Simulation summary

* beta-Ga$_{2}$O$_{3}$, Pt replacing Ga, octahedral Ga site, charge +1: HSE06 platinum–oxygen distance for the 4 closest oxygen neighbors 1.99 Å, Pt–O bond-stretching force constant (4 nearest O neighbours) 14.3 eV/Å², 5th to 6th shortest Pt–O interatomic distance 2.02 Å, bond-stretching force constant k between Pt and its 5th through 6th closest O atoms 11.7 eV/Å²
* MgO, Pt replacing Mg, neutral, 2 unpaired electrons: HSE06 platinum–oxygen distance for the 6 closest oxygen neighbors 2.22 Å, Pt–O bond-stretching force constant (6 nearest O neighbours) 6.2 eV/Å²
* alpha-Al$_{2}$O$_{3}$ (R$\bar{3}$c), Pt replacing Al, charge +1: PBEsol platinum–oxygen distance for the 3 closest oxygen neighbors 1.99 Å, Pt–O bond-stretching force constant (3 nearest O neighbours) 16.3 eV/Å², 4th to 6th shortest Pt–O interatomic distance 2.00 Å, bond-stretching force constant k between Pt and its 4th through 6th closest O atoms 15.1 eV/Å²
* GaInZnO$_{4}$ (R3m), Pt replacing Zn, ordered model, charge +2, 2 unpaired electrons: PBEsol (remark: its small supercell probably lowers the symmetry) distance between Pt and its 5th closest O neighbour 2.04 Å, Pt–O stretching force constant for the 5th nearest O atom 9.8 eV/Å²
* bixbyite In$_{2}$O$_{3}$, Pt replacing In, S6-symmetric In site, charge +1: r2SCAN platinum–oxygen distance for the 6 closest oxygen neighbors 2.05 Å, Pt–O bond-stretching force constant (6 nearest O neighbours) 9.6 eV/Å²